Calculated properties

Q: What does optB88-vdW//rev-vdW-DF2 give for the reaction Ru(EtCp)(dmpd)* + H* → Ru(dmpd)* + EtCpH* on Ru(10-15) (EtCpH: 1-ethylcyclopentadiene, dmpd: 2,4-dimethylpentadienyl) (remark: the same calculation in rev-vdW-DF2 missed its lab check; the path may rise further; the barrier may be far too high, as the path may not begin at the reactant's lowest pose; only an estimate, as no saddle converged)?
A: The activation energy relative to the separately adsorbed reactants is 1.83 eV.

Task: estimate the RPBE//rev-vdW-DF2 result for the reaction cyclo[C(CH2)CHCHCHCHCH]* + O* → cyclo[C(CH)CHCHCHCHCH]* + OH* on Mo(110).
Answer: activation energy relative to the separately adsorbed reactants 1.58 eV